Calculated properties

monoclinic zirconium dioxide (P2$_1$/c), $\mathrm{Ba_{Zr}}$, charge -1, spin 1/2, about C1 symmetry, nucleus: Zr with 7 O at 1.99 to 2.36 Å, 2.29 Å from the atom with the most spin
functional: HSE06
remark: this charge is never the stable one; the isotropic part is numerically unsure by about 3 MHz; the isotropic part lacks core polarization
⁹¹Zr principal hyperfine coupling constant of smallest magnitude: 11.9 MHz
zirconium-91 principal hyperfine coupling (intermediate in magnitude): 12.9 MHz
A(⁹¹Zr) principal value (largest in magnitude): 13.7 MHz